Computed values

CuAu-ordered Ga2SbAs (space group P-4m2) by LAK → theoretical band gap 0.60 eV [experiment: GaAs0.5Sb0.5 (alloy, F-43m): band gap 0.81 eV]